First-principles data

Ir1 Pd1 Si1 [F-43m, No. 216], neutral V_Pd defect, simulation box of 48 atoms by r2SCAN => avg. 1NN radial relaxation around the defect (+ outward, − inward) -0.163 Å, maximum atomic displacement in the host lattice 0.163 Å
Cd3 S4 Te2 Zn3 [Cm, No. 8], neutral Cd_Te defect (next to 1 Cd and 3 Zn), simulation box of 36 atoms by r2SCAN => avg. 1NN radial relaxation around the defect (+ outward, − inward) -0.071 Å, maximum atomic displacement in the host lattice 0.654 Å
In1 Pd2 Zr3 [P4/mmm, No. 123], neutral V_Pd defect, simulation box of 24 atoms by r2SCAN => avg. 1NN radial relaxation around the defect (+ outward, − inward) -0.028 Å, maximum atomic displacement in the host lattice 0.155 Å
ordered In0.375Ga0.625N [Pm, No. 6], neutral V_In defect (site 1 of 3), simulation box of 32 atoms by HSE06 => avg. 1NN radial relaxation around the defect (+ outward, − inward) 0.184 Å, maximum atomic displacement in the host lattice 0.329 Å
Cl4 O1 Re1 [I4, No. 79], neutral V_Cl defect, simulation box of 30 atoms by r²SCAN+rVV10 => avg. 1NN radial relaxation around the defect (+ outward, − inward) 0.229 Å, maximum atomic displacement in the host lattice 0.238 Å
ordered Sn0.5Ge0.5Si2N4 [I-4, No. 82], neutral V_Sn defect, simulation box of 56 atoms by HSE06 => avg. 1NN radial relaxation around the defect (+ outward, − inward) -0.069 Å, maximum atomic displacement in the host lattice 0.086 Å
Mg2ScSbO6 [R3], neutral Sb vacancy, 40-atom cell by r2SCAN => avg. 1NN radial relaxation around the defect (+ outward, − inward) 0.232 Å, maximum atomic displacement in the host lattice 0.304 Å
Mo3ReS6Te2 [Pmm2], neutral S vacancy (site 3 of 3), 24-atom cell by r²SCAN+D3(BJ) => avg. 1NN radial relaxation around the defect (+ outward, − inward) -0.007 Å, maximum atomic displacement in the host lattice 0.083 Å
Cs1 Cu1 Se3 Zr1 [Cmcm, No. 63], neutral V_Cs defect, simulation box of 36 atoms by r2SCAN => avg. 1NN radial relaxation around the defect (+ outward, − inward) -0.027 Å, maximum atomic displacement in the host lattice 0.216 Å
FeIr7 [Fm-3m], neutral Ir vacancy (site 1 of 3), 32-atom cell by PBEsol => avg. 1NN radial relaxation around the defect (+ outward, − inward) -0.022 Å, maximum atomic displacement in the host lattice 0.048 Å
Al1 As7 Ga2 In4 [Cm, No. 8], neutral V_As defect (site 1 of 7), simulation box of 42 atoms by r2SCAN => avg. 1NN radial relaxation around the defect (+ outward, − inward) -0.260 Å, maximum atomic displacement in the host lattice 0.450 Å
Ca1 Mn1 Se3 Sr1 [Cmcm, No. 63], neutral V_Mn defect, simulation box of 36 atoms by r2SCAN (remark: not the ground state) => avg. 1NN radial relaxation around the defect (+ outward, − inward) 0.184 Å, maximum atomic displacement in the host lattice 0.210 Å